We ran r2SCAN on F_O in bixbyite O3Y2 (most favourable atomic arrangement for each defect charge) (remark: not checked against measurements) and found that its lowest principal elastic dipole moment at charge +1 and E_F = E_v (positive sign: defect expands the lattice) is 0.1 eV, its P_2 (principal elastic dipole components ordered P_1 ≤ P_2 ≤ P_3, positive = expansive), q = +1, E_F = E_VBM is 1.2 eV and its elastic dipole tensor, max. principal value (q = +1, E_F at VBM, > 0 for expansion) is 1.4 eV.
We ran HSE06 on Na_In in cubic InP (#216) (most favourable atomic arrangement for each defect charge) and found that its lowest principal elastic dipole moment at charge -1 and E_F = E_v (positive sign: defect expands the lattice) is 1.4 eV, its P_2 (principal elastic dipole components ordered P_1 ≤ P_2 ≤ P_3, positive = expansive), q = -1, E_F = E_VBM is 4.4 eV and its elastic dipole tensor, max. principal value (q = -1, E_F at VBM, > 0 for expansion) is 4.4 eV.
We ran PBEsol on P_i in 4H-CSi (in the lowest-energy configuration along its migration path) (remark: a rival form or path lies close; not checked against measurements) and found that its lowest principal elastic dipole moment at charge +3 and E_F = E_v (positive sign: defect expands the lattice) is 25.1 eV, its P_2 (principal elastic dipole components ordered P_1 ≤ P_2 ≤ P_3, positive = expansive), q = +3, E_F = E_VBM is 32.3 eV and its elastic dipole tensor, max. principal value (q = +3, E_F at VBM, > 0 for expansion) is 42.5 eV.
We ran r2SCAN on the P_N–H_i pair in hexagonal GaN (most favourable atomic arrangement for each defect charge) (remark: not checked against measurements) and found that its lowest principal elastic dipole moment at charge +1 and E_F = E_v (positive sign: defect expands the lattice) is 20.6 eV, its P_2 (principal elastic dipole components ordered P_1 ≤ P_2 ≤ P_3, positive = expansive), q = +1, E_F = E_VBM is 25.2 eV and its elastic dipole tensor, max. principal value (q = +1, E_F at VBM, > 0 for expansion) is 30.3 eV.
When the Ga_Zn–N_O pair in GaInO4Zn (#10) (cation-ordered structure, lowest-energy configuration for each charge state) is calculated with DD-r²SCAN (remark: the supercell may bias an open shell's anisotropy; not checked against measurements), the lowest principal elastic dipole moment at charge +1 and E_F = E_v (positive sign: defect expands the lattice) is -1.0 eV, the P_2 (principal elastic dipole components ordered P_1 ≤ P_2 ≤ P_3, positive = expansive), q = +1, E_F = E_VBM is -0.1 eV and the elastic dipole tensor, max. principal value (q = +1, E_F at VBM, > 0 for expansion) is 7.2 eV.
When Mo_i in baddeleyite-type HfO2 (most favourable atomic arrangement for each defect charge) is calculated with HSE06 (remark: the supercell may bias an open shell's anisotropy; not checked against measurements), the lowest principal elastic dipole moment at charge +2 and E_F = E_v (positive sign: defect expands the lattice) is -3.3 eV, the P_2 (principal elastic dipole components ordered P_1 ≤ P_2 ≤ P_3, positive = expansive), q = +2, E_F = E_VBM is 15.6 eV and the elastic dipole tensor, max. principal value (q = +2, E_F at VBM, > 0 for expansion) is 22.6 eV.
We ran r2SCAN on F on O's site next to a vacancy of O in rutile SnO2 (P42/mnm) (in its lowest form at each charge) (remark: not checked against measurements) and found that its lowest principal elastic dipole moment at charge +1 and E_F = E_v (positive sign: defect expands the lattice) is -2.8 eV, its P_2 (principal elastic dipole components ordered P_1 ≤ P_2 ≤ P_3, positive = expansive), q = +1, E_F = E_VBM is 0.3 eV and its elastic dipole tensor, max. principal value (q = +1, E_F at VBM, > 0 for expansion) is 9.3 eV.
We ran PBEsol on Zr_i in zinc-blende BN (in the lowest-energy configuration along its migration path) (remark: not checked against measurements) and found that its lowest principal elastic dipole moment at charge +2 and E_F = E_v (positive sign: defect expands the lattice) is 47.1 eV, its P_2 (principal elastic dipole components ordered P_1 ≤ P_2 ≤ P_3, positive = expansive), q = +2, E_F = E_VBM is 60.5 eV and its elastic dipole tensor, max. principal value (q = +2, E_F at VBM, > 0 for expansion) is 85.3 eV.
We ran PBEsol on the Pd_Ru–Va_Ru pair in hcp Ru (#194) (in the lowest-energy configuration along its migration path) (remark: a rival form or path lies close; this method missed its lab check) and found that its lowest eigenvalue of the elastic dipole tensor (positive for lattice expansion) is -7.2 eV, its middle principal value of the elastic dipole tensor P_ij (positive = expands the crystal) is -6.5 eV and its largest principal value of the elastic dipole tensor (positive for lattice expansion) is -5.7 eV.
When F on O's site next to interstitial F in monoclinic ZrO2 (P21/c) (in its lowest form at each charge) is calculated with r2SCAN (remark: the supercell may bias an open shell's anisotropy; not checked against measurements), the lowest principal elastic dipole moment at charge -1 and E_F = E_v (positive sign: defect expands the lattice) is 1.0 eV, the P_2 (principal elastic dipole components ordered P_1 ≤ P_2 ≤ P_3, positive = expansive), q = -1, E_F = E_VBM is 3.2 eV and the elastic dipole tensor, max. principal value (q = -1, E_F at VBM, > 0 for expansion) is 5.5 eV.
When C on Si's site in fluorite-type CoSi2 (Fm-3m) is calculated with PBEsol (remark: not checked against measurements), the lowest eigenvalue of the elastic dipole tensor (positive for lattice expansion) is -13.1 eV, the middle principal value of the elastic dipole tensor P_ij (positive = expands the crystal) is -13.1 eV and the largest principal value of the elastic dipole tensor (positive for lattice expansion) is 2.2 eV.
When Ga on Al's site next to a vacancy of N in wurtzite AlN (P63mc) (in its lowest form at each charge) is calculated with DD-r²SCAN (remark: not checked against measurements), the lowest principal elastic dipole moment at charge -1 and E_F = E_v (positive sign: defect expands the lattice) is -1.8 eV, the P_2 (principal elastic dipole components ordered P_1 ≤ P_2 ≤ P_3, positive = expansive), q = -1, E_F = E_VBM is 0.2 eV and the elastic dipole tensor, max. principal value (q = -1, E_F at VBM, > 0 for expansion) is 10.8 eV.
We ran HSE06 on the Si_Al–O_i pair in corundum (Al2O3) (most favourable atomic arrangement for each defect charge) (remark: not checked against measurements) and found that its lowest principal elastic dipole moment at charge +1 and E_F = E_v (positive sign: defect expands the lattice) is 4.3 eV, its P_2 (principal elastic dipole components ordered P_1 ≤ P_2 ≤ P_3, positive = expansive), q = +1, E_F = E_VBM is 10.3 eV and its elastic dipole tensor, max. principal value (q = +1, E_F at VBM, > 0 for expansion) is 22.1 eV.
We ran PBEsol on W_i in diamond cubic Si (#227) (in the lowest-energy configuration along its migration path) (remark: the same calculation in r2SCAN missed its lab check) and found that its lowest principal elastic dipole moment at charge +1 and E_F = E_v (positive sign: defect expands the lattice) is 0.8 eV, its P_2 (principal elastic dipole components ordered P_1 ≤ P_2 ≤ P_3, positive = expansive), q = +1, E_F = E_VBM is 2.3 eV and its elastic dipole tensor, max. principal value (q = +1, E_F at VBM, > 0 for expansion) is 2.3 eV.
When the Va_C–Va_C pair in diamond (C) (most favourable atomic arrangement for each defect charge) is calculated with r2SCAN (remark: the spin is unsure), the lowest principal elastic dipole moment at charge -1 and E_F = E_v (positive sign: defect expands the lattice) is -5.4 eV, the P_2 (principal elastic dipole components ordered P_1 ≤ P_2 ≤ P_3, positive = expansive), q = -1, E_F = E_VBM is -1.7 eV and the elastic dipole tensor, max. principal value (q = -1, E_F at VBM, > 0 for expansion) is 4.9 eV.
When Ge_Al in theta-Al2Cu (#140) is calculated with RPBE (remark: not checked against measurements), the lowest eigenvalue of the elastic dipole tensor (positive for lattice expansion) is 0.2 eV, the middle principal value of the elastic dipole tensor P_ij (positive = expands the crystal) is 0.2 eV and the largest principal value of the elastic dipole tensor (positive for lattice expansion) is 2.0 eV.
We ran HSE06 on Li_Mg in MgO (#225) (most favourable atomic arrangement for each defect charge) (remark: the supercell may bias an open shell's anisotropy; not checked against measurements) and found that its lowest principal elastic dipole moment at charge +1 and E_F = E_v (positive sign: defect expands the lattice) is -0.2 eV, its P_2 (principal elastic dipole components ordered P_1 ≤ P_2 ≤ P_3, positive = expansive), q = +1, E_F = E_VBM is -0.2 eV and its elastic dipole tensor, max. principal value (q = +1, E_F at VBM, > 0 for expansion) is 5.5 eV.
When Be_Sc in L12 Al3Sc is calculated with r2SCAN (remark: not checked against measurements), the lowest eigenvalue of the elastic dipole tensor (positive for lattice expansion) is -3.4 eV, the middle principal value of the elastic dipole tensor P_ij (positive = expands the crystal) is -3.4 eV and the largest principal value of the elastic dipole tensor (positive for lattice expansion) is -3.1 eV.
We ran RPBE on Sn_Co in ε-CoSi (remark: not checked against measurements) and found that its lowest eigenvalue of the elastic dipole tensor (positive for lattice expansion) is 19.5 eV, its middle principal value of the elastic dipole tensor P_ij (positive = expands the crystal) is 19.5 eV and its largest principal value of the elastic dipole tensor (positive for lattice expansion) is 24.0 eV.
We ran r2SCAN on N_O in bixbyite In2O3 (#206) (most favourable atomic arrangement for each defect charge) (remark: not checked against measurements) and found that its lowest principal elastic dipole moment at charge -1 and E_F = E_v (positive sign: defect expands the lattice) is 3.0 eV, its P_2 (principal elastic dipole components ordered P_1 ≤ P_2 ≤ P_3, positive = expansive), q = -1, E_F = E_VBM is 3.4 eV and its elastic dipole tensor, max. principal value (q = -1, E_F at VBM, > 0 for expansion) is 3.8 eV.
When Os on Si's site in beta-Si3N4 (P63/m) (in its lowest form at each charge) is calculated with HSE06 (remark: not checked against measurements), the lowest principal value of the force dipole tensor at defect charge q = 0 (positive when it dilates the crystal) is 3.3 eV, the second-largest principal component of the elastic dipole tensor for charge state 0 (positive if the defect expands the lattice) is 13.9 eV and the P_1 in the 0 charge state (elastic dipole principal values ordered P_1 ≥ P_2 ≥ P_3, positive for dilatation of the crystal) is 15.2 eV.
We ran HSE06 on Zn_Si in sinoite (N2OSi2) (most favourable atomic arrangement for each defect charge) (remark: not checked against measurements) and found that its lowest principal elastic dipole moment at charge -2 and E_F = E_v (positive sign: defect expands the lattice) is 9.0 eV, its P_2 (principal elastic dipole components ordered P_1 ≤ P_2 ≤ P_3, positive = expansive), q = -2, E_F = E_VBM is 13.8 eV and its elastic dipole tensor, max. principal value (q = -2, E_F at VBM, > 0 for expansion) is 17.7 eV.
We ran RPBE on the Au_Ni–Va_Ni pair in orthorhombic NiSi (#62) (in the lowest-energy configuration along its migration path) (remark: a rival form or path lies close; not checked against measurements) and found that its lowest eigenvalue of the elastic dipole tensor (positive for lattice expansion) is 5.8 eV, its middle principal value of the elastic dipole tensor P_ij (positive = expands the crystal) is 6.0 eV and its largest principal value of the elastic dipole tensor (positive for lattice expansion) is 6.0 eV.
We ran HSEsol on Al_Ge in alpha-quartz GeO2 (#152) (most favourable atomic arrangement for each defect charge) (remark: the supercell may bias an open shell's anisotropy; not checked against measurements) and found that its lowest principal value of the force dipole tensor at defect charge q = 0 (positive when it dilates the crystal) is -2.3 eV, its second-largest principal component of the elastic dipole tensor for charge state 0 (positive if the defect expands the lattice) is 0.2 eV and its P_1 in the 0 charge state (elastic dipole principal values ordered P_1 ≥ P_2 ≥ P_3, positive for dilatation of the crystal) is 3.2 eV.